DFT results

## ZnRh2Ca2 (Immm, No. 71)
r2SCAN results
field gradient Vzz (Ca): -2.91 ×10²¹ V/m²
field gradient's asymmetry (Ca): 0.43
quadrupole coupling size (Ca): 2.87 MHz
highest NQR line (Ca): 0.604 MHz
field gradient Vzz (Rh): -8.56 ×10²¹ V/m²
field gradient's asymmetry (Rh): 0.48

## Bi3Ca4Ba2F2 (I4/mmm, No. 139)
r²SCAN+rVV10 results
site moments (Ba): 0.10 μB

## Sm(NH2SO3)3·2H2O (P-1)
r²SCAN+rVV10 results
formation energy: -1.3 eV/atom

## Mg5Ga2Sn2 (Cmce)
r2SCAN results
plasma frequency: 4.81 eV
rms Fermi velocity: 7.13 ×10⁵ m/s
resistivity times mean free path: 16.3 ×10⁻¹⁶ Ω m²
lowest plasma frequency: 3.29 eV
highest plasma frequency: 5.44 eV
resistivity times mean free path along best axis: 13.2 ×10⁻¹⁶ Ω m²

## Ta3AsTe3 (P63/m)
r2SCAN results
colour CIELAB (L*): 67
colour CIELAB (a*): 0.00
colour CIELAB (b*): 0.00
colour CIELAB (C*): 0.00

## La3CoSn7 (Amm2)
r2SCAN results
shear modulus: 37.1 GPa
Young's modulus: 93.5 GPa
Poisson ratio: 0.26
density: 7.38 g/cm³
hydrostatic bulk modulus: 64.2 GPa
universal anisotropy index: 0.21

## CuNb2Se4 (P3m1)
r²SCAN+rVV10 results
reflectance (450 nm): 43 %
reflectance (550 nm): 39 %
reflectance (633 nm): 36 %
reflectance (650 nm): 37 %

## AgPt4Ca5 (P4/mmm, No. 123)
r2SCAN results
calculated band gap with spin-orbit coupling: 0.00 eV